[r2SCAN meta-GGA] H_i point defect near the interface of a-HfO₂ on a-SiO₂, distance to interface 1 = 4.0 Å, in a-HfO₂, CN(O) = 1 at q = +2, CN(Hf) = 3 at q = -1 (remark: one site in one model; one charge is only metastable; the glass itself may hold the carrier; the H stays a proton, with its electrons on the stack's own atoms; the same calculation in HSE06 missed its lab check): defect level (+1/0) above EV of a-HfO₂ = 4.78 eV